pristine W(110), reaction Hf(NMe2)4 → C8H23HfN4* + H* (by C-H scission; Hf(NMe2)4 = tetrakis(dimethylamido)hafnium) at a full inhibitor layer of (dimethylamino)dimethyl(octyl)silane (bound by SiMe2(nOct)(NMe2) → SiC11H26N* + CH3*; 1.3 per nm²), 1.48 nm² supercell, gas pressure 10 Pa | transition-state theory on optB88-vdW//r²SCAN+rVV10 (remark: not checked against measurements; assumes that the H is carried off; its electronic state is in doubt; with estimated vibrations) | lg(r_net / s⁻¹) per site, competing pathways excluded, T = 150 °C -6.3 | lg(r_net / s⁻¹) per site, competing pathways excluded, T = 250 °C -6.4 | lg(r_net / s⁻¹) per site, competing pathways excluded, T = 350 °C -6.4
clean TiN(100), reaction Mo(CO)6 → Mo(CO)5* + CO* at a full inhibitor layer of hexafluoroacetylacetone (enol) (bound by Hhfac → C5HO2F6* + ½ H2; 2.8 per nm²), 1.78 nm² supercell, gas pressure 10 Pa | transition-state theory on rev-vdW-DF2//r²SCAN+rVV10 (remark: not checked against measurements; from a constrained structure, not a true saddle; its electronic state is in doubt; the final products' energy is unknown; with estimated vibrations) | lg(r_net / s⁻¹) per site, competing pathways excluded, T = 150 °C -61.0 | lg(r_net / s⁻¹) per site, competing pathways excluded, T = 250 °C -49.7 | lg(r_net / s⁻¹) per site, competing pathways excluded, T = 350 °C -42.0
pristine Cu(111), reaction C6H9* + H2O → BuCCH + OH* at a full inhibitor layer of 1-hexyne (bound by BuCCH → C6H9* + ½ H2; 6.1 per nm²), 1.48 nm² supercell, gas pressure 10 Pa | transition-state theory on optB88-vdW//r²SCAN+rVV10 (remark: r2SCAN+rVV10 missed its lab check on layers' densities and losses; includes a rearrangement of the surface; other bonds change too) | lg(r_net / s⁻¹) per site, competing pathways excluded, T = 150 °C -11.6 | lg(r_net / s⁻¹) per site, competing pathways excluded, T = 250 °C -8.2 | lg(r_net / s⁻¹) per site, competing pathways excluded, T = 350 °C -6.2 | lg(r_net / s⁻¹) per site, competing pathways excluded, T = 450 °C -5.3
amorphous SiO2 with 4.1 OH per nm², reaction Si(OH)(OtBu)3 → C12H27O4Si* + H* (by O-H scission; Si(OH)(OtBu)3 = tris(tert-butoxy)(hydroxy)silane) at a full inhibitor layer of (dimethylamino)trimethylsilane (bound by SiMe3(NMe2) + H* → SiC3H9* + C2H7N; 2.8 per nm²), less one molecule per cell,, 1.45 nm² cell, gas at 10 Pa | transition-state theory on r²SCAN+rVV10 (remark: not checked against measurements; one patch of a glass that a learned potential made; the slab has a lower form; with estimated vibrations) | lg(r_net / s⁻¹) per site, competing pathways excluded, T = 150 °C -12.6 | lg(r_net / s⁻¹) per site, competing pathways excluded, T = 250 °C -10.9 | lg(r_net / s⁻¹) per site, competing pathways excluded, T = 350 °C -9.9
amorphous HfO2 with 6.7 OH per nm², reaction O-H* + HfCp(NMe2)3 → O-Hf(C5H5)(NMe2)2* + HNMe2 (HfCp(NMe2)3 = (cyclopentadienyl)tris(dimethylamido)hafnium) at a full inhibitor layer of benzotriazole (bound by benzotriazole + OH* → C6H4N3* + H2O; 4.2 per nm²), 1.19 nm² cell, gas at 10 Pa | transition-state theory on HSE06-D3(BJ)//r²SCAN+rVV10 (remark: not checked against measurements; a surface atom is drawn up, over an unknown barrier; from a constrained structure, not a true saddle; one patch of a glass that a learned potential made; the final products' energy is unknown; with estimated vibrations) | lg(r_net / s⁻¹) per site, competing pathways excluded, T = 150 °C -52.6 | lg(r_net / s⁻¹) per site, competing pathways excluded, T = 250 °C -43.9 | lg(r_net / s⁻¹) per site, competing pathways excluded, T = 350 °C -38.0
Si₃N₄ (amorphous, 4.3 F and 4.3 NH per nm² of surface), reaction Ru(EtCp)2 → Ru(EtCp)* + EtCp* (opening one of the surface's Si-N bonds; Ru(EtCp)2 = bis(ethylcyclopentadienyl)ruthenium), 1.16 nm² supercell, gas pressure 10 Pa | transition-state theory on optB88-vdW//r²SCAN+rVV10 (remark: r2SCAN+rVV10 missed its lab check on sticking probabilities; crowded by its periodic images; its edge-sharing tetrahedra may be unusually reactive; one patch of a glass that a learned potential made; the product can fall back, so it assumes a further step that takes 1 s; the slab has a lower form; with estimated vibrations) | lg(r_net / s⁻¹) per site, competing pathways excluded, T = 150 °C -29.8 | lg(r_net / s⁻¹) per site, competing pathways excluded, T = 250 °C -26.7 | lg(r_net / s⁻¹) per site, competing pathways excluded, T = 350 °C -24.6 | lg(r_net / s⁻¹) per site, competing pathways excluded, T = 450 °C -23.1
amorphous MoO₃, OH coverage 4.1 nm⁻² (native MoOx model), reaction C4H12NOSi* + H2O → C4H13NOSi + OH* at a full inhibitor layer of bis(dimethylamino)dimethylsilane (bound by SiMe2(NMe2)2 + H* → SiC4H12N* + C2H7N; 2.0 per nm²), 1.46 nm² supercell, gas pressure 10 Pa | transition-state theory on r²SCAN+rVV10 (remark: this method missed its lab check on layers' densities and losses; from a constrained structure, not a true saddle; one patch of a glass that a learned potential made; with estimated vibrations) | lg(r_net / s⁻¹) per site, competing pathways excluded, T = 150 °C -6.1 | lg(r_net / s⁻¹) per site, competing pathways excluded, T = 250 °C -4.3 | lg(r_net / s⁻¹) per site, competing pathways excluded, T = 350 °C -3.1 | lg(r_net / s⁻¹) per site, competing pathways excluded, T = 450 °C -2.2
Si0.5Ge0.5(100)-(2×1), with one H on each dimer atom, reaction Si-H* + Ru(EtCp)2 → Si-Ru(EtCp)* + EtCpH (Ru(EtCp)2 = bis(ethylcyclopentadienyl)ruthenium), 1.22 nm² cell, gas at 10 Pa | transition-state theory on HSE06-D3(BJ)//r²SCAN+rVV10 (remark: r2SCAN+rVV10 missed its lab check on sticking probabilities; a lower path may exist; one random arrangement of the alloy; with estimated vibrations) | lg(r_net / s⁻¹) per site, competing pathways excluded, T = 150 °C -20.4 | lg(r_net / s⁻¹) per site, competing pathways excluded, T = 250 °C -15.6 | lg(r_net / s⁻¹) per site, competing pathways excluded, T = 350 °C -12.3 | lg(r_net / s⁻¹) per site, competing pathways excluded, T = 450 °C -10.0
bare Ru(0001), reaction [C4H6O2]H* + RuO4 → [C4H6O2]ORuO2(OH)* at a full inhibitor layer of butanoic acid (bound by nPrCOOH → C4H7O2* + ½ H2; 6.3 per nm²), less one molecule per cell,, 1.57 nm² cell, gas at 10 Pa | transition-state theory on r²SCAN+rVV10 (remark: not checked against measurements; an unconfirmed saddle; the adsorbed precursor is ionized, so this holds only at about one per cell; with estimated vibrations) | lg(r_net / s⁻¹) per site, competing pathways excluded, T = 150 °C -7.9 | lg(r_net / s⁻¹) per site, competing pathways excluded, T = 250 °C -6.4 | lg(r_net / s⁻¹) per site, competing pathways excluded, T = 350 °C -5.4
clean c-TaN(100), distorted, reaction HfCp(OMe)3 → Hf(C5H5)(OMe)2* + OMe* (HfCp(OMe)3 = (cyclopentadienyl)trimethoxohafnium), 1.54 nm² supercell, gas pressure 10 Pa | transition-state theory on rev-vdW-DF2//r²SCAN+rVV10 (remark: this method missed its lab check on sticking probabilities; a structure isn't fully relaxed; its electronic state is in doubt; the ideal slab's distortion is peculiar to this cell; the product can fall back, so it assumes a further step that takes 1 s; with estimated vibrations) | lg(r_net / s⁻¹) per site, competing pathways excluded, T = 150 °C -12.6 | lg(r_net / s⁻¹) per site, competing pathways excluded, T = 250 °C -10.3 | lg(r_net / s⁻¹) per site, competing pathways excluded, T = 350 °C -8.8 | lg(r_net / s⁻¹) per site, competing pathways excluded, T = 450 °C -7.6
AlN(0001), with NH2 on three in four of the top Al atoms and NH3 on the rest, carrying the product of N-H* + Ru(EtCp)(NC4H4) → N-Ru(EtCp)* + pyrrole, reaction Ru(EtCp)* + H2 → RuH(EtCp)* + H* (with that H on an atom that held the fragment), 1.00 nm² cell, gas at 10 Pa | transition-state theory on optB88-vdW//r²SCAN+rVV10 (remark: not checked against measurements; the polar slab has an unscreened field; the precursor's own reaction is doubtful; the product can fall back, so it assumes a further step that takes 1 s) | lg(r_net / s⁻¹) per site, competing pathways excluded, T = 150 °C -13.2 | lg(r_net / s⁻¹) per site, competing pathways excluded, T = 250 °C -12.8 | lg(r_net / s⁻¹) per site, competing pathways excluded, T = 350 °C -12.5 | lg(r_net / s⁻¹) per site, competing pathways excluded, T = 450 °C -12.3
Si(100)-(2×1), with one H on each dimer atom, reaction Si-H* + Ru(dmpd)2 → Si-Ru(dmpd)* + Hdmpd (with further changes of bonds; Ru(dmpd)2 = bis(2,4-dimethylpentadienyl)ruthenium), 1.18 nm² cell, gas at 10 Pa | transition-state theory on optB88-vdW//r²SCAN+rVV10 (remark: r2SCAN+rVV10 missed its lab check on sticking probabilities; a lower path may exist; crowded by its periodic images; other bonds change too; the saddle may be that of another motion) | lg(r_net / s⁻¹) per site, competing pathways excluded, T = 150 °C -5.3 | lg(r_net / s⁻¹) per site, competing pathways excluded, T = 250 °C -4.4 | lg(r_net / s⁻¹) per site, competing pathways excluded, T = 350 °C -3.7 | lg(r_net / s⁻¹) per site, competing pathways excluded, T = 450 °C -3.2
bare Co(0001), reaction [C4H7O]* + MoCl5 → Cl* + [C4H7O]MoCl4* at a full inhibitor layer of butanal (bound by butanal → C4H7O* + ½ H2; 6.1 per nm²), less one molecule per cell,, 1.47 nm² cell, gas at 10 Pa | transition-state theory on rev-vdW-DF2//r²SCAN+rVV10 (remark: not checked against measurements; from a constrained structure, not a true saddle; the adsorbed precursor is ionized, so this holds only at about one per cell; the product can fall back, so it assumes a further step that takes 1 s; the reference layer relaxed to a lower form; the top may be a constrained point on the way into the layer; with estimated vibrations) | lg(r_net / s⁻¹) per site, competing pathways excluded, T = 250 °C -5.6 | lg(r_net / s⁻¹) per site, competing pathways excluded, T = 400 °C -7.5 | lg(r_net / s⁻¹) per site, competing pathways excluded, T = 550 °C -8.7
a-Al₂O₃ (F coverage: 7.2 nm⁻²), reaction [C6H7N]* + HfCl4 → [C6H7N]·HfCl4 at a full inhibitor layer of aniline (bound by aniline → aniline*; 0.9 per nm²), 1.11 nm² supercell, gas pressure 10 Pa | transition-state theory on r²SCAN+rVV10 (remark: not checked against measurements; no saddle was found; one patch of a glass that a learned potential made; the products lie above the transition state; the slab has a lower form; with estimated vibrations) | lg(r_net / s⁻¹) per site, competing pathways excluded, T = 150 °C -10.1 | lg(r_net / s⁻¹) per site, competing pathways excluded, T = 250 °C -5.2 | lg(r_net / s⁻¹) per site, competing pathways excluded, T = 350 °C -3.4